Crystal & Symmetry & System & Method & Result \\
\hline
CaV$_2$O$_5$ & Cmcm & bands: r2scan & r2SCAN & bandwidth W of the frontier d band 1.04 eV; maximum hopping amplitude t$_{max}$ of the frontier d bands 0.168 eV; dimension of the network formed by the dominant hoppings t$_{ij}$ 1; spread in frontier d-orbital energies ε$_d$ 0.00 eV \\
NaLiS & P2$_1$3 & - & HSE06 & calculated energy gap 3.9 eV \\